We ran r2SCAN on Al3BN2P2 in P-4m2 (+2.4% biaxial strain parallel to (001)) (remark: without LO-TO splitting) and found that its maximum zone-center phonon frequency (no LO-TO splitting) is 705 cm-1.
When NiYB2 in Amm2 is calculated with HSE06 (remark: without LO-TO splitting), the maximum zone-center phonon frequency (no LO-TO splitting) is 1038 cm-1.
We ran PBEsol on Mg4CdS5 in R3m (remark: without LO-TO splitting) and found that its maximum zone-center phonon frequency (no LO-TO splitting) is 402 cm-1.
When Ba2Ge in Fm-3m is calculated with PBEsol (remark: without LO-TO splitting), the maximum zone-center phonon frequency (no LO-TO splitting) is 110 cm-1.
We ran r2SCAN on Sn7C in Pmm2 (remark: without LO-TO splitting) and found that its maximum zone-center phonon frequency (no LO-TO splitting) is 498 cm-1.
We ran PBEsol on Al6GaInN8 in P3m1 (remark: without LO-TO splitting) and found that its maximum zone-center phonon frequency (no LO-TO splitting) is 847 cm-1.
When NbSiP in P4/nmm (under +3% shear between [001] and [110]) is calculated with HSE06 (remark: without LO-TO splitting), the maximum zone-center phonon frequency (no LO-TO splitting) is 474 cm-1.
We ran optB86b-vdW on CoTa in Pm-3m (cell parameters taken from VCo) (remark: without LO-TO splitting) and found that its maximum zone-center phonon frequency (no LO-TO splitting) is 239 cm-1.
When Al2B6N5P3 in P3m1 (-3% biaxial strain parallel to (0001)) is calculated with PBEsol (remark: without LO-TO splitting), the maximum zone-center phonon frequency (no LO-TO splitting) is 1061 cm-1.
When AlAgIrNb in F-43m is calculated with optB88-vdW (remark: without LO-TO splitting), the maximum zone-center phonon frequency (no LO-TO splitting) is 239 cm-1.
We ran MACE-MPA-0 (machine-learned potential) on PtMo3Se8 in R-3 (remark: without LO-TO splitting) and found that its maximum zone-center phonon frequency (no LO-TO splitting) is 171 cm-1.
When BiYMn2O6 in R3 is calculated with r2SCAN (remark: without LO-TO splitting), the maximum zone-center phonon frequency (no LO-TO splitting) is 534 cm-1.
When BaAg2Si2 in I4/mmm (-1% biaxial strain in the (110) plane) is calculated with PET-OMat-S (machine-learned potential) (remark: without LO-TO splitting), the maximum zone-center phonon frequency (no LO-TO splitting) is 365 cm-1.
When SrSb2SnO6 in R3 (+1.5% uniaxial strain along [0001]) is calculated with r2SCAN (remark: doubtful; without LO-TO splitting), the maximum zone-center phonon frequency (no LO-TO splitting) is 707 cm-1.
We ran HSE06 on PdSc2Mg2 in I4/mmm (remark: without LO-TO splitting) and found that its maximum zone-center phonon frequency (no LO-TO splitting) is 266 cm-1.
We ran PET-OMat-S (machine-learned potential) on Al5PBi2Sb2 in Imm2 (remark: without LO-TO splitting) and found that its maximum zone-center phonon frequency (no LO-TO splitting) is 354 cm-1.